Computed values

noncentrosymmetric orthorhombic Pca2₁ polymorph of ZrO2, (111)-oriented layer strained biaxially by 0%, whole-crystal polarization flip where former spacer layers turn polar and former polar layers turn into spacers
functional: HSE06 on r2SCAN+rVV10 geometries
theoretical band-gap energy (at the transition state): 5.82 eV

the 180° domain wall on (10-10) in wurtzite GaP, the zigzag inversion boundary IDB*, at -3% biaxial strain across the polar axis
functional: r2SCAN+rVV10
remark: not checked against measurements; small changes of the gap are unreliable
theoretical band-gap energy (of a single domain, on the supercell's k-mesh): 1.50 eV
theoretical band-gap energy (with the walls, on the supercell's k-mesh): 1.55 eV
valence band maximum relative to that of a single domain: -0.03 eV
conduction band offset relative to a single domain: 0.02 eV

tetragonal (P42/nmc) ZrO2 with N on 3.12% of the anion sites and F on 3.12% of the anion sites, relaxed lattice, Zr32O60N2F2 simulation cell
functional: LDA
remark: not checked against measurements
theoretical band-gap energy (counting any defect levels): 3.56 eV

Ba-doped polar orthorhombic Hf0.5Zr0.5O2 (Pca2₁) with Ba on 6.25% of cation sites and charge-compensating vacancies on 3.12% of O sites, (001) film, in-plane biaxial strain +2%, a single quasi-random Hf15Zr15Ba2O62 configuration
functional: r2SCAN+rVV10
remark: not checked against measurements
theoretical band-gap energy (counting any defect levels): 4.11 eV

monoclinic (P21/c) Hf0.5Zr0.5O2 with Te on 12.5% of the cation sites, stress-free, one quasi-random Hf14Zr14Te4O64 cell
functional: HSE06
remark: not checked against measurements
theoretical band-gap energy (counting any defect levels): 4.10 eV

ML SnS (SnS structure), biaxial strain: +2%, starting geometry for relaxation: polar
functional: r2SCAN+rVV10
remark: not checked against measurements
theoretical band-gap energy: 2.00 eV

wurtzite GaN co-doped with Mg (8.33% of cation sites) and Sn (8.33% of cation sites), zero stress, one Ga40Mg4Sn4N48 special quasirandom structure (SQS)
functional: HSE06
remark: this method missed its lab check
theoretical band-gap energy (counting any defect levels): 2.52 eV

antipolar Pbca Hf0.5Zr0.5O2 co-doped with 6.25% Al and 6.25% Sc on the cation sublattice and charge-compensated by 3.12% vacancies on the O sublattice, zero stress, one Hf14Zr14Al2Sc2O62 special quasirandom structure (SQS)
functional: HSE06 on r2SCAN+rVV10 geometries
remark: not checked against measurements
theoretical band-gap energy (counting any defect levels): 5.26 eV

wurtzite Al0.75Sc0.25N with Ti on 12.5% of the cation sites and compensating vacancies on 4.17% of the cation sites, stress-free, one quasi-random Al28Sc12Ti6N48 cell
functional: r2SCAN
remark: the same calculation in HSE06 missed its lab check
theoretical band-gap energy (counting any defect levels): 2.44 eV

monoclinic P21/c Hf0.5Zr0.5O2 doped with 6.25% Si on the cation sites, zero stress, one Hf15Zr15Si2O64 special quasirandom structure (SQS)
functional: HSE06 on r2SCAN+rVV10 geometries
remark: not checked against measurements
theoretical band-gap energy (counting any defect levels): 5.59 eV

monoclinic Hf0.5Zr0.5O2, space group P21/c, with Y on 6.25% and Ta on 6.25% of cation sites, zero stress, one Hf14Zr14Y2Ta2O64 special quasirandom structure (SQS)
functional: r2SCAN+rVV10
remark: not checked against measurements
theoretical band-gap energy (counting any defect levels): 4.05 eV

AlN:Cr (25 cat%), layered hexagonal structure with the layers fixed flat, zero stress, one Al36Cr12N48 special quasirandom structure (SQS)
functional: HSE06 on r2SCAN+rVV10 geometries
remark: this method missed its lab check; an electronic state is unsure
theoretical band-gap energy (counting any defect levels): 1.78 eV

(Y,Ti):HfO2, tetragonal P42/nmc, 6.25% Y plus 3.12% Ti cation-site substitution with compensating vacancies on 1.56% of O sites, zero stress, one Hf29Y2TiO63 special quasirandom structure (SQS)
functional: HSE06
remark: not checked against measurements; the tetragonal cell is distorted, and is tetragonal only on average
theoretical band-gap energy (counting any defect levels): 5.48 eV

Ge-doped tetragonal ZrO2 (P42/nmc) with 6.25% of the cation sites substituted, zero stress, one Zr30Ge2O64 special quasirandom structure (SQS)
functional: PBEsol
remark: not checked against measurements
theoretical band-gap energy (counting any defect levels): 4.06 eV

ZnO in the NaCl (B1) structure containing 33.3% calcium on the metal sites, zero stress, one Zn32Ca16O48 special quasirandom structure (SQS)
functional: r2SCAN
remark: the same calculation in HSE06 missed its lab check
theoretical band-gap energy (counting any defect levels): 2.41 eV

the 180° domain wall on (11-20) in wurtzite GaN, the armchair inversion boundary, at +3% biaxial strain across the polar axis
functional: r2SCAN+rVV10
remark: not checked against measurements; small changes of the gap are unreliable
theoretical band-gap energy (of a single domain, on the supercell's k-mesh): 1.98 eV
theoretical band-gap energy (with the walls, on the supercell's k-mesh): 1.95 eV
valence band maximum relative to that of a single domain: 0.04 eV
conduction band offset relative to a single domain: 0.01 eV

Ti-doped tetragonal ZrO2 (P42/nmc) with 12.5% of the cation sites substituted, polar-phase (001) in-plane lattice, ε∥ = 0%, this phase in its lowest-energy epitaxial orientation, single quasirandom Zr28Ti4O64 supercell
functional: HSE06 on r2SCAN+rVV10 geometries
remark: not checked against measurements; the tetragonal cell is distorted, and is tetragonal only on average
theoretical band-gap energy (counting any defect levels): 4.90 eV

antipolar orthorhombic (Pbca) ZrO2 doped with 6.25 cat.% Zn, charge-compensated by oxygen vacancies on 3.12% of the O sites, zero stress, one Zr30Zn2O62 special quasirandom structure (SQS)
functional: PBEsol
remark: not checked against measurements
theoretical band-gap energy (counting any defect levels): 3.45 eV

wurtzite Al0.67Sc0.33N alloyed with Ga at 33.3% of the cation sites, zero stress, one Sc16Al16Ga16N48 special quasirandom structure (SQS)
functional: HSE06 on r2SCAN+rVV10 geometries
remark: this method missed its lab check
theoretical band-gap energy (counting any defect levels): 4.34 eV

wurtzite Al0.75Sc0.25N alloyed with B at 8.33% of the cation sites, +2% biaxially strained (0001) film, disorder represented by a single Al32Sc12B4N48 SQS, concerted polarization flip through the flat-layered hexagonal structure
functional: HSE06 on r2SCAN+rVV10 geometries
theoretical band-gap energy (at the transition state): 2.85 eV

w-Al0.67Sc0.33N with 18.8% Ge and 6.25% compensating vacancies on the cation sublattice, zero stress, single Al20Sc16Ge9N48 SQS, homogeneous polarization switching via the nonpolar h-BN-like phase
functional: HSE06 on r2SCAN+rVV10 geometries
theoretical band-gap energy (at the transition state): 3.12 eV

wurtzite Al0.75Sc0.25N alloyed with Lu at 2.08% of the cation sites, stress-free, one Al35Sc12LuN48 SQS, most favourable unconstrained ferroelectric reversal path identified in a cell of 48 f.u.
functional: HSE06 on r2SCAN+rVV10 geometries
theoretical band-gap energy (at the transition state): 4.12 eV

HfO2 with the monoclinic P21/c structure, Y acceptors on 6.25% of the cation sublattice, O-site vacancies (1.56%) providing charge compensation, polar-phase (001) in-plane lattice, ε∥ = 0%, this phase in its lowest-energy epitaxial orientation, single quasirandom Hf30Y2O63 supercell
functional: HSE06 on r2SCAN+rVV10 geometries
remark: not checked against measurements
theoretical band-gap energy (counting any defect levels): 5.15 eV

t-phase Hf0.5Zr0.5O2 (P42/nmc) with 6.25% Mg (cation-site basis) and 3.12% compensating O vacancies (O-site basis), polar-phase (001) in-plane lattice, ε∥ = -2%, this phase in its lowest-energy epitaxial orientation, single quasirandom Hf15Zr15Mg2O62 supercell
functional: PBEsol
remark: not checked against measurements; the tetragonal cell is distorted, and is tetragonal only on average
theoretical band-gap energy (counting any defect levels): 4.04 eV